Computed values

| crystal | symmetry | lab value | method | remark | result |
|---|---|---|---|---|---|
| Cr5B3 | I4/mcm, No. 140 | - | optB86b-vdW | - | spin moment at the Cr site 0.00 μB |
| ilmenite (FeTiO3) | - | - | HSE06+D3 | D3 may have made this false; near a switch in D3 | elastic stiffness coefficient c33 262 GPa; elastic stiffness coefficient c44 56.4 GPa; elastic stiffness coefficient c66 77.0 GPa |
| cubic perovskite CsCaCl3 | Pm-3m | - | vdW-DF-cx | - | calculated bandgap 5.56 eV |
| BaGa2Ge2O8 | P21/c, No. 14 | static permittivity 7 (P21/a, ceramic, at ~13 GHz, 98% dense) | revPBE | - | low-frequency dielectric constant 8.4 |